When CoNi2Al4 (R-3m, #166) is calculated with DFT (PBEsol), the bulk modulus is 153 GPa.

When Cs4CuAgAs2 (C2/m, #12) is calculated with DFT (PBEsol), the bulk modulus is 18 GPa.

When ordered Cs0.5K0.5NaSe0.5Te0.5 (P4mm, #99) is calculated with DFT (PBEsol), the bulk modulus is 18 GPa.

We ran DFT (PBEsol) on Ag2In2SeTe3 (C2) and found that its bulk modulus is 46 GPa.

When TaW3Mo4 (Immm, #71) is calculated with EAM (force field), the bulk modulus is 276 GPa.

We ran EAM (force field) on Fe2PdNi (I4/mmm, #139) and found that its bulk modulus is 148 GPa.

When ZrSnS4 (C2/c, #15) is calculated with PET-OMat-S+D3(BJ) (machine-learned potential), the bulk modulus is 40 GPa.

When YSc3Al4 (Im-3m, #229) is calculated with DFT (r2SCAN), the bulk modulus is 75 GPa.

When Ca2ZrPt3Ge4 (P-4m2) is calculated with MACE-MPA-0 (machine-learned potential), the bulk modulus is 92 GPa.

When ordered Cd0.2Hg0.8Se0.2Te0.8 (P1, #1) is calculated with PET-MAD-S 1.6 (machine-learned potential), the bulk modulus is 40 GPa.

When HgZn2SSe2 (P1, #1) is calculated with hybrid DFT (HSE06), the bulk modulus is 61 GPa.

When ordered PbS0.5Se0.25Te0.25 (C2/m, #12) is calculated with PET-OMat-S (machine-learned potential), the bulk modulus is 47 GPa.

When Ti2N2O (Cmc21, #36) is calculated with SevenNet-l3i5 (machine-learned potential), the bulk modulus is 96 GPa.

We ran PET-OMAD-S (machine-learned potential) on SrCaCd2P3 (Cm, #8) and found that its bulk modulus is 56 GPa.

When Y3Sc3RhPbSi (P-6, #174) is calculated with PET-OMAD-S (machine-learned potential), the bulk modulus is 69 GPa.

We ran MACE-MPA-0 (machine-learned potential) on Sn3Ge4 (C2/m) and found that its bulk modulus is 48 GPa.